Cl-covered Si(110), reaction SiH4(g) + Cl* → H* + SiH3Cl(g) (exchange with a surface group; the two bonds swap partners) at a surface Si atom, 1.25 nm² cell by ωB97M-V//r2SCAN+rVV10 with a CCSD(T) cluster correction (remark: not checked against measurements; includes the strain of a crowded layer) => adsorption energy before reaction (negative if bound) -0.19 eV, reaction energy (from the separated reactants to the separated products) -0.45 eV, reaction energy (from the separated reactants to the adsorbed products, before desorption) -0.74 eV, desorption energy of the gaseous product 0.28 eV
α-cristobalite SiO2(101) with 4.9 single silanols per nm², etch step (*O)2HfF2 + HF(g) → (*O)HfF3 + *OH (HF breaking the Hf-O back bond; once the site has reacted with 1 HF; Hf in place of the reacting Si atom; the site also has a dative bond to *OH), 1.63 nm² cell by rev-vdW-DF2//r2SCAN+rVV10 (remark: not checked against measurements) => adsorption energy before reaction (negative if bound) -0.64 eV, reaction energy (from the separated reactants to the product) -0.49 eV